CrB-type scandium monosilicide | r2SCAN+rVV10 | volume: 18.0 Å³ per atom
vacancy-ordered double perovskite rubidium hexabromostannate(IV) | PBE0 | volume: 35.7 Å³ per atom
europium diselenide (I4/mcm) | GGA-PBE | volume: 26.0 Å³ per atom
inverse spinel cobalt gallate (Imma) | revPBE | volume: 10.8 Å³ per atom